| formula | symmetry | system | method | Bader charge of the Mo atom (defect charge +3) [e] | Bader charge of the Mo atom (defect charge +2) [e] | Bader charge of the Mo atom (defect charge +1) [e] | Bader charge of the Mo atom (defect charge 0) [e] |
|---|---|---|---|---|---|---|---|
| InAlP2 | P-4m2 | interstitial Mo | r²SCAN | 0.91 | 0.63 | 0.30 | 0.12 |